* antifluorite lithium oxide, (1 1 1)-oriented surface, d$_{slab}$ = 16.0 Å: PBE computed smallest direct gap 2.961 eV